Simulation summary

rhombohedral PtFe (R-3m) by PBEsol => magnetic moment 1.58 μ_B/atom; vs experimental value: PtFe (L1_0, P4/mmm): saturation moment per atom = 1.7 μB (approximate value, magnetometry)